DFT results

r2SCAN+rVV10 predicts that Cu2PdTaTe4 (P-42m, #111) has a shear modulus of 7 GPa and a Young's modulus of 21 GPa. r2SCAN meta-GGA gives the (312) surface of Sc3IrSi3 (Pnma) a work function of 4.0 eV. PET-MAD, by classical dynamics gives N4Sc3Ta (Cmmm, #65) (temperature: 1600) a mean linear thermal expansion from 300 K to 1600 K in dynamics under a universal potential of 9.4 10⁻⁶/K. r2SCAN meta-GGA gives a neutral C vacancy defect in C3Hf2Mo (P-3m1, #164) (C-rich) a formation energy of 0.1 eV. r2SCAN+rVV10 gives the (110) surface of B2 ScCu (Pm-3m) a work function of 3.7 eV. the study of doping limits (r2SCAN+rVV10, against HSE06's band edges) predicts that AgAlSSe (Cc, #9) has a n-type doping limit below the conduction-band bottom of 1.06 eV and a p-type doping limit above the valence-band top of 0.07 eV. r2SCAN meta-GGA predicts that Hf2NZr6 (P-3m1, #164) has a net magnetic moment of 0.0 μB/atom. r2SCAN meta-GGA predicts that the (010) surface of VWO4 (Pbcn) has a work function of 3.0 eV. r2SCANh gives O32PdSn7W8 (C2, #5) a formation energy of -1.9 eV/atom. derived from a search for surface states (r2SCAN) predicts that BaGe2O5 (Cmce) has a share of the crystal's semilocal gap that the face keeps of 100 %. r2SCAN meta-GGA predicts that Li24AuNb7O32 (R3m) has a shear modulus of 64 GPa and a Young's modulus of 158 GPa. r2SCAN meta-GGA gives a (11-22)-oriented Be2Mn surface (P6_3/mmc, #194) a work function of 4.5 eV. r2SCAN0 gives Ba2Hf7O16 (R-3, #148) a calculated least direct gap of 7.00 eV, a density of 9.24 g/cm³ and an energy above competing phases of 47 meV/atom. HSE06 hybrid DFT predicts that Cd5S4Se (Cmc2_1, #36) has a calculated least direct gap of 2.04 eV. r2SCAN meta-GGA gives olivine S4Tm2Zn a formation energy of -2.0 eV/atom. r2SCAN+rVV10 gives Nb4NiSi (P4/mcc, #124) a volume of 16 Å³/atom. r2SCAN meta-GGA gives GaIr3La6 (Amm2, #38) a formation energy of -0.6 eV/atom. r2SCAN meta-GGA predicts that Al3BrHf16N12 (P6_3/mmc, #194) (no spin) has a density of 12.11 g/cm³, a cohesive energy of 6.82 eV/atom and a states at Fermi level of 0.243 per eV per atom. r2SCAN+rVV10 predicts that Ga2Mg2S5 (P-3m1, #164) has a volume of 20 Å³/atom. r2SCAN meta-GGA predicts that C18MgRh17V36 (P-6m2, #187) has a formation energy of -0.5 eV/atom. r2SCAN meta-GGA gives a (210)-oriented GaPdSc surface (Pnma, #62) a work function of 3.8 eV. r2SCAN+U predicts that AlCrO8Pt2 (Immm, #71) has a formation energy of -1.6 eV/atom. an optimally tuned hybrid (PBE-based, with a spin-orbit correction) predicts that Na3BiO4 (P2/c) has a calculated excess of the least direct gap over the band gap, by the optimally tuned hybrid of 0.15 eV. r2SCAN+rVV10 gives CuGaSTe (I2_12_12_1, #24) a calculated band gap of 0.7 eV. G₀W₀@r2SCAN (with r2SCAN's spin-orbit coupling added) predicts that Bi14O24W (P1, #1) has a calculated least direct gap by G0W0 with spin-orbit coupling of 3.85 eV and a calculated excess of the least direct gap over the band gap by G0W0 with spin-orbit coupling of 0.04 eV. r2SCAN meta-GGA predicts that L10 CdPd has a shear modulus of 46 GPa and a Young's modulus of 124 GPa. r2SCAN meta-GGA gives CaHfN2 (R-3m) an electronic permittivity by r2SCAN of 8.10. r2SCAN+U predicts that CrGdO6Te (P-31c, #163) has a density of 6.35 g/cm³ and an energy above competing phases of -16 meV/atom. r2SCAN+rVV10 predicts that AlCu2La2 (P4/mbm, #127) has a density of 6.27 g/cm³, an energy above competing phases of 46 meV/atom, a cohesive energy of 4.34 eV/atom and a states at Fermi level of 0.67 per eV per atom. the study of a defect in DD-RSH-CAM (with r2SCAN+rVV10's lattice and size correction) predicts that interstitial Co in β-GeSe2 (P21/c) has a defect's donor level by DD-RSH-CAM, below the conduction-band bottom of 1.11 eV, a defect's acceptor level by DD-RSH-CAM, above the valence-band top of 2.13 eV and a defect's deepest level by DD-RSH-CAM, from the nearer band edge of 1.15 eV. r2SCAN+rVV10 predicts that RbSH (rubidium hydrosulfide) (P2_1/m, #11) has a bulk modulus of 15 GPa. the study of adsorption in HSE06 (starting from r2SCAN's structures) predicts that a (11-20)-oriented Ca4CoO6 surface (R-3c, #167) has an adsorption energy of H by HSE06 of -2.04 eV.